Computed values

At the r2SCAN level, ordered CdS$_{0.75}$Se$_{0.25}$ (space group Pm) (remark: without LO-TO splitting) shows a highest zone-center phonon of 291 cm-1.
At the LDA level, SbB2N3 (space group Cmcm) shows a density of states within about 0.4 eV of the Fermi level of 0.311 states/eV per atom.
At the HSE03 level, ordered CuCl$_{0.25}$I$_{0.75}$ (space group Cm) (pressurized to 2 GPa) shows a calculated smallest direct gap of 2.110 eV.
At the PBE level, Pb6SSe2Te3 (space group C2) (+2.4% biaxial strain in the (100) plane) shows an electron effective mass of 0.17 m_e.